DFT results

## aluminum gallium phosphide AlGa5P6 [Cm], (010) surface plane, 11.7 Å slab
revPBE+D3(BJ) results
remark: doubtful: it includes the strain energy of another functional's geometry
surface energy: 1.11 J/m2

## gallium aluminum phosphide Ga4AlP5 [R3m], (11-20) surface plane, 7.6 Å slab
PET-OMat-S (machine-learned potential) results
surface energy: 0.77 J/m2

## SiO2 [P21], neutral O vacancy (site 1 of 4), 36-atom cell, O-rich
AM05 results
remark: doubtful: it includes the strain energy of another functional's geometry
defect formation energy: 4.73 eV

## Pd (111) [Fm-3m], 4.5 Å slab
DFT-LDA results
remark: doubtful: it includes the strain energy of another functional's geometry
surface energy: 1.94 J/m2
experimental value: Pd (fcc, Fm-3m): mean surface energy = 2.1 J/m²

## Ga-Bi compound GaBi, (110) slab, ~9 Å thick, outermost Bi replaced by Sb
DFT (PBE) results
calculated smallest direct gap: 0.306 eV

## TiPtSe3Te [Cm], 2D sheet, 1-layer-thick film
PBE+D3(BJ) results
remark: doubtful
density of states within about 0.2 eV of the Fermi level: 0.225 states/eV per atom

## rock-salt ScSb (001), 11.8 Å slab
PW91 results
density of states within about 0.2 eV of the Fermi level: 0.175 states/eV per atom

## HfZrCO [R3m], fluorine substituting for oxygen (F_O), substitution level 1/7
DFT (PBEsol) results
lattice constant a: 3.253 Å
lattice constant c: 16.08 Å
mean distance from the doped site to its 6 nearest neighbours: 2.450 Å
change in volume per atom: 1.017 %